surface of amorphous Al2O3, initially clean, with HF adsorbed at an areal density of 5.4 nm⁻², 1.11 nm² cell
functional: r2SCAN+rVV10
remark: a rebuilt layer, which a real surface needn't reach; from a provisional projection; one patch of a glass that a learned potential made; the slab may be too thin
mean H-O ICOHP (added H bonded to 1 O): -9.34 eV
mean H-O bond order ICOBI (added H bonded to 1 O): 0.75

surface of amorphous HfO2, initially clean, with HBr adsorbed at an areal density of 0.8 nm⁻², 1.20 nm² cell
functional: r2SCAN+rVV10
remark: from a provisional projection; one patch of a glass that a learned potential made
mean H-O ICOHP (added H bonded to 1 O): -9.26 eV
mean H-O bond order ICOBI (added H bonded to 1 O): 0.79